Crystal	Symmetry	Method	Remark	Hole eff. mass (directional harmonic avg.) [m_e]
ordered Na₀.₅K₀.₅TlBr₂	Cmmm, no. 65	AM05	doubtful	0.365
ordered NaInS₁.₅Se₀.₅	C2, no. 5	r2SCAN+SOC	-	0.680
ScGaAlN3	P-3m1	r2SCAN+SOC	-	0.633
MgAl2Se4	I-4	LDA	doubtful	0.473